Computed values

Task: estimate the DFT (r2SCAN) result for the (210) surface of HgAl2S4 (Fd-3m).
Answer: surface energy 0.55 J/m2

Task: estimate the DFT (r2SCAN) result for the (100) surface of NaCu4Zn5Sn2 (P4/mbm).
Answer: surface energy 0.85 J/m2

Task: estimate the r2SCAN+rVV10 result for the (120) surface of Ag2CdGeS4 (Pmn21) (remark: perhaps lowered by a distortion).
Answer: surface energy 0.37 J/m2

Task: estimate the DFT (r2SCAN) result for the (001) surface of YHfSb (P4/nmm).
Answer: surface energy 0.87 J/m2

Task: estimate the DFT (r2SCAN) result for the (101) surface of CuAu5In (P21/m).
Answer: surface energy 0.84 J/m2

Task: estimate the DFT (r2SCAN) result for the (101) surface of Cu5Sb4Te5 (Imm2).
Answer: surface energy 0.31 J/m2

Q: What does DFT (r2SCAN) give for the (211) surface of B27 TiSi?
A: The surface energy is 1.85 J/m2.

Task: estimate the DFT (r2SCAN) result for the (210) surface of Mg2PtGa (F-43m) (remark: perhaps lowered by a distortion).
Answer: surface energy 0.67 J/m2

Q: What does DFT (r2SCAN) give for the (100) surface of Th2Hf3 (Cmcm)?
A: The surface energy is 1.05 J/m2.

Task: estimate the DFT (PBEsol) result for the (10-1) surface of Pt4Si3As (P21).
Answer: surface energy 0.85 J/m2

Q: What does r2SCAN+rVV10 give for the (0001) surface of Mo7N13 (P-3m1)?
A: The surface energy is 1.50 J/m2.

Task: estimate the DFT (r2SCAN) result for the (110) surface of Cu2Nb7TcO20F (Cm).
Answer: surface energy 1.08 J/m2